Calculated properties

When Rh6As3P (Fmm2) is calculated with r2SCAN meta-GGA, the average DOS within approximately ±0.4 eV of the Fermi level is 0.530 states/eV per atom and the highest Γ-point phonon frequency of the simulation cell is 419.2 cm-1.